Computed values

## amorphous form of InGaZnO4, O atom (bonded to 1 In, 1 Ga and 1 Zn; 2.88 Å from the defect) at interstitial H (charge +1; as a hydroxyl; nearest metals In at 2.5 Å, In at 2.7 Å, In at 2.7 Å, Ga at 2.7 Å and Ga at 2.8 Å)
HSE06 on r2SCAN geometries results
remark: such values missed their lab check; a learned potential made the glass
¹⁷O quadrupolar coupling constant C_Q: 5.66 MHz